Simulation summary

At the PBE+D3(BJ) level, the Ga_Ge defect (next to 3 Ge and 1 Si) in ordered Ge2.5Si0.5C (space group P3m1, trigonal) (1 of 20 replaced) shows a density of states within about 0.4 eV of the Fermi energy of 0.149 states/eV per atom.